Simulation summary

Compound  Space group  Case  Theory  Remark  Result  measured
oxygen-deficient ferroelectric o-phase Hf<sub>0.75</sub>Zr<sub>0.25</sub>O<sub>2</sub> (Pca2_1), uncompensated, O-site vacancy fraction 1.56%  -  zero pressure, single Hf<sub>24</sub>Zr<sub>8</sub>O<sub>63</sub> SQS realization, uniform (no nucleation or domain walls) switching through the tetragonal phase  GGA-PBEsol  not checked against measurements  activation barrier for ferroelectric switching 68.2 meV per formula unit; reaction energy of polarization switching, E<sub>final</sub> − E<sub>initial</sub>, without dopant rearrangement 0.8 meV per formula unit; P<sub>s</sub> along c (ΔP/2) 55.1 μC cm⁻²  -
molybdenum  Im-3m  free-standing 0.63 nm thick (100) film, slab of 4 atomic layers, ordered Cl adlayer (10.1 atoms/nm²) on the top surface, 300 K, transport along [001]  PBEsol on rescaled r2SCAN geometries  not checked against measurements; the adsorbed atoms are so close that they probably repel and overlap  ballistic conductance per unit width 4.92 G₀/nm; Sharvin conductance per unit area 0.609 ×10¹⁵ S/m²; ballistic conductance per unit area relative to bulk 0.464; bulk-normalized conductivity (CRTA, same τ as bulk) 0.265  -
non-crystalline In-Ga oxide of metal composition In:Ga = 3:1  -  10 O atoms (those within 4 Å of the defect) at an O vacancy holding one H (charge -1; as H on metal; the missing O was bonded to 2 In and 2 Ga; nearest metals Ga at 2.0 Å, In at 2.2 Å, In at 2.4 Å, Ga at 2.5 Å and Ga at 3.3 Å)  r²SCAN  not checked against measurements; a learned potential made the glass; it may ionize in a larger cell; metals trap two of the electrons, and in HSE06 such forms are almost never as stable as charge +1; includes a lasting rearrangement of the glass; without the cell's charged background, about 0.2 eV higher per unit of positive charge  initial-state contribution to the mean oxygen 1s binding-energy shift from the same atoms in the absence of the defect 0.26 eV  -
amorphous indium gallium zinc oxide with an atomic ratio of In:Ga:Zn = 2:1:2  -  O atom (bonded to 2 Ga and 1 Zn; 3.02 Å from the defect) at an O vacancy holding two H (charge 0; as two H on metals; the missing O was bonded to 1 In, 1 Ga and 2 Zn; nearest metals Zn at 2.0 Å, Zn at 2.0 Å, Ga at 2.5 Å, In at 2.8 Å and Zn at 3.1 Å)  r²SCAN  not checked against measurements; a learned potential made the glass; includes a lasting rearrangement of the glass; with the core hole its sign may differ  initial-state O 1s core-level binding energy shift relative to the O average in the defect-free film 0.16 eV; initial-state ΔBE(O 1s) vs. the same atom without the defect -0.25 eV  -
diamond cubic elemental silicon  -  interstitial tungsten atom, most stable geometry for each charge state  r²SCAN  -  donor level (+/0) above E<sub>v</sub> 0.13 eV; pressure coefficient of ε(+1/0) − E<sub>V</sub> -14 meV/GPa; d[E<sub>C</sub> − ε(+1/0)]/dP -4 meV/GPa  Si (Fd-3m): defect level above the valence band 0.4 eV (for W, donor, interstitial W, DLTS)
bilayer of α-In2Se3 (fourfold side down) in AbBcA BaAcB stacking  -  stacking sequence read from the bottom up, capital letters denote anions  DFT-LDA  not checked against measurements; rough, as the gap is nearly or fully closed; a layer's own planes slip at some shifts, so it may keep its form only by symmetry; a negative gap means that bands overlap  calculated E<sub>g</sub> -0.08 eV  -
isolated neutral Cu–Nb diatomic system  -  lowest state found, classical two-body scattering using the repulsive portion of V(R), COM collision energy  scalar-relativistic MP2  not checked against measurements; less sure, as one determinant describes the pair poorly  diffusion cross section at 100 eV 3.84 Å²; diffusion cross section at 300 eV 2.43 Å²; diffusion cross section at 1000 eV 1.38 Å²; diffusion cross section at 3000 eV 0.743 Å²  -
an isolated pair of neutral S and Mo atoms  -  lowest electronic state found  scalar-relativistic r2SCAN  -  energy of the highest occupied orbital at an internuclear distance of 0.2 Å -5.31 eV; energy of the highest occupied orbital at an internuclear distance of 0.25 Å -5.27 eV; energy of the highest occupied orbital at an internuclear distance of 0.3 Å -5.07 eV; energy of the highest occupied orbital at an internuclear distance of 0.35 Å -4.61 eV; energy of the highest occupied orbital at an internuclear distance of 0.4 Å -3.87 eV; energy of the highest occupied orbital at an internuclear distance of 0.45 Å -3.84 eV  -
Si<sub>3</sub>Ge in the P-4m2 structure with 2.08% substitution of Ge by B (2.5×10²⁰ cm⁻³)  -  chemically ordered alloy, periodic neutral impurities, r2SCAN lattice of the undoped host, spin-orbit coupling neglected  LAK on r2SCAN geometries  the same calculation in HSE06 missed its lab check  calculated band gap change of the undoped host at the same hole concentration in a jellium background 0.005 eV; m*<sub>h</sub>,opt of the undoped host at matched carrier density with jellium compensation 0.331 m0; unscreened plasma energy E<sub>p</sub> of the host crystal with the same hole density compensated by jellium instead of dopant ions 1.02 eV  -
NiCl<sub>2</sub> surface with (10-14) orientation  -  reaction Ni* + Cl* + NH3(g) → Ni(NH2)* + HCl(g) at a top Ni atom (originally bonded to 5 Cl), 1.44 nm² slab cell  RPBE//r2SCAN+rVV10  not checked against measurements  reaction energy of ligand uptake 0.65 eV  -
hydrolytic cleavage of the Ge-Ge bond of GeH<sub>2</sub>(GeH<sub>3</sub>)-GeH<sub>3</sub> in liquid water (cluster model for Ge)  -  adduct-free direct route in pure H₂O, 3 explicit waters in addition to the reactants  PBE0-D3(BJ)/SMD//B3LYP-D4  this method missed its lab check; in ωB97M-V/SMD it lies below a neighboring minimum, so is no barrier from that side  relative Gibbs energy of TS2 (hydrogen transfer, 25 °C, separated reactants as zero) 147.2 kJ mol⁻¹  -
reaction Ru(acac)2(CO)2(g) + chd(g) → Ru(s) + cyclo[CH2CH2CH2CH2CHCH](g) + 3 C2H4(g) + 6 CO(g)  -  acac: acetylacetonate, chd: 1,3-cyclohexadiene  CCSD(T) with measured sublimation enthalpies  -  reaction enthalpy at 298 K 4.71 eV  -
InGaZnO4  P2/m  vacancy of Ga next to interstitial H, with its cations ordered, net spin 1 μB at charge -1 and 0 μB at charge -2  DD-r2SCAN  one charge is never the lowest (negative U); such values missed their lab check  lattice relaxation energy in charge state -1, starting from the relaxed structure of charge state -2 1.01 eV; Huang–Rhys factor S for relaxation in charge state -1 from the geometry of charge state -2 38; effective phonon energy ħΩ in charge state -1, along the -1/-2 configuration coordinate 22 meV; lattice relaxation energy in charge state -2, starting from the relaxed structure of charge state -1 1.34 eV; Huang–Rhys factor S for relaxation in charge state -2 from the geometry of charge state -1 43; effective phonon energy ħΩ in charge state -2, along the -1/-2 configuration coordinate 28 meV  -
gas-phase dissociation InH3(py) → InH3 + pyridine  -  py: pyridine  B2GP-PLYP-D3(BJ)//ωB97X-D3(BJ)  not checked against measurements  bond dissociation energy at 0 K 0.88 eV  -
L12 Al<sub>3</sub>Sc Σ5 (210)[001] STGB containing Cl substituted for Sc  -  0.89 solutes per nm² of boundary  r²SCAN  not checked against measurements  E<sub>seg</sub> at the most stable site vs. the same site type in bulk Al<sub>3</sub>Sc (negative if bound) -1.32 eV  -
bare Mo(110) surface relative to amorphous SiO<sub>2</sub> with 4.1 OH nm⁻²  -  initial uptake of MoO2Cl2 after the inhibitor 2,2,6,6-tetramethyl-3,5-heptanedione (enol) (100 Pa; a layer with a one-molecule gap in each cell wherever it stays), p<sub>precursor</sub> = 10 Pa  transition-state theory on optB88-vdW//r2SCAN+rVV10 (no better than guessing on published processes)  r2SCAN+rVV10 missed its lab check on sticking probabilities; first steps on ideal surfaces, not a film's selectivity; one patch of a glass that a learned potential made; the slab has a lower form; this approach missed its lab check on selectivity; uptake on Mo(110) may be too high; uptake on SiO2 may be too low  decadic logarithm of the uptake rate ratio r(Mo(110))/r(SiO<sub>2</sub>) at 250 °C 0.9; decadic logarithm of the uptake rate ratio r(Mo(110))/r(SiO<sub>2</sub>) at 400 °C 1.7; decadic logarithm of the uptake rate ratio r(Mo(110))/r(SiO<sub>2</sub>) at 550 °C 2.2  -
N on O's site in amorphous In-Ga-Zn oxide (In:Ga:Zn = 3:2:1)  -  charge +1, as N bonded to an O, with O bonded to In at 2.11 Å, In at 2.14 Å, and N bonded to In at 2.13 Å, In at 2.15 Å  r²SCAN  a learned potential made the glass  r(O–N) 1.547 Å; highest defect-mode frequency in the harmonic, fixed-host approximation 724 cm⁻¹; AIM charge q(O) of that atom -0.91 e; AIM charge q(N) of that atom -0.83 e  -
gaseous Ir(C5Me5)  -  name: (pentamethylcyclopentadienyl)iridium  ωB97M-V//ωB97X-D3(BJ)  not checked against measurements  anion vertical electron detachment energy (VEDE) 0.94 eV  -
the gas-phase dissociation TiCl3(OAc)⁺ → TiCl2(OAc) + Cl⁺  -  -  ωB97M-V//ωB97X-D3(BJ)  not checked against measurements  dissociation energy D_0 5.80 eV  -
La on Ti's site in a stack of monoclinic HfO2(010) between TiN(001) electrodes  -  1.0 Å from the electrode's outer plane at interface 1, at a site bonded to 5 N + 1 O, 9.4×10¹³ per cm²  GGA-PBEsol  one site in one model; includes a wider rearrangement of the stack; not checked against measurements  formation energy at the electrode Fermi level, referenced to dhcp La and hcp Ti 0.74 eV  -
baddeleyite-type hafnium(IV) oxide  -  ruthenium incorporated on the hafnium sublattice, charge +2, spin 1, about C1 symmetry, nucleus: Hf with 7 O at 2.03 to 2.23 Å, 3.43 Å from the atom with the most spin  HSE  hardly checked against measurements for such a metal; the isotropic part lacks core polarization  hafnium-177 hyperfine interaction tensor eigenvalue closest to zero 4.86 MHz; ¹⁷⁷Hf A-tensor eigenvalue of intermediate magnitude 5.11 MHz; largest-magnitude principal value of the ¹⁷⁷Hf hyperfine tensor 7.63 MHz  -
gas-phase conversion of SiCl<sub>4</sub> to SiHCl<sub>2</sub>SiCl<sub>3</sub> via silylation by SiH<sub>2</sub>Cl<sub>2</sub> with release of HCl  -  -  PW6B95-D3(BJ)//ωB97X-D3(BJ)  not checked against measurements  Δ<sub>r</sub>H(298 K) 88.2 kJ mol⁻¹  -
oxygen-deficient ferroelectric o-phase ZrO<sub>2</sub> (Pca2_1), uncompensated, O-site vacancy fraction 6.25%  -  Zr<sub>32</sub>O<sub>60</sub> cell at zero stress, coherent polarization reversal along the Pbcm pathway, O ions moving across the cation planes  HSE06 on r2SCAN+rVV10 geometries  -  calculated E<sub>g</sub> (at the transition state) 2.35 eV  -
β-gallium sesquioxide  C2/m  carbon incorporated on the oxygen sublattice, O site, CN = 4 (Ga), d<sub>avg</sub> = 2.01 Å, M = 1 μB (q = -1), 0 μB (q = -2), metastable at q = -1  HSE  the host also self-traps holes; such energies were too low in their lab check  vertical luminescence energy for valence-band hole capture, initial defect charge -2 2.24 eV  -